DFT results

MgHfPdIn [F-43m] was studied in hybrid DFT (HSE06), where its E_form equals -0.44 eV/atom.